First-principles data

formula, space group, theory, result
Ca2MgF6, P-31m, rMS-RPBEl, hole effective mass (harmonic mean over directions) 2.490 m0
Be4CsP3, P4/mmm, PBEsol, hole effective mass (harmonic mean over directions) 0.293 m0; GH 44.31 GPa; VRH-averaged elastic modulus E 105.4 GPa; stiffness matrix element C11 153.9 GPa; stiffness matrix element C12 8.86 GPa
CaRb2Cl4, I4/mmm, rSCAN, hole effective mass (harmonic mean over directions) 2.662 m0
Mg2Cs2PAs, P4mm, mBEEF, hole effective mass (harmonic mean over directions) 0.886 m0